clean CuO(111), ligand transfer O* + Hhfac → O-H* + hfac*, which hands hfac to a top Cu atom (originally bonded to 3 O), A = 1.39 nm² per surface cell
functional: r2SCAN+rVV10
remark: r2SCAN+rVV10 distorts this crystal's cell
length of the new O-Cu bond in the product: 2.19 Å
length of the new H-O bond in the product: 0.97 Å

Cu2O(100) with 5.6×10¹⁴ cm⁻² bridging OH (copper native oxide model), reaction C4H12NOSi* + H2O → C4H13NOSi + OH* at a full inhibitor layer of bis(dimethylamino)dimethylsilane (bound by SiMe2(NMe2)2 + H* → SiC4H12N* + C2H7N; 1.4 per nm²), slab cell with a surface area of 1.43 nm²
functional: r2SCAN+rVV10
length of the new O-Cu bond in the product: 1.85 Å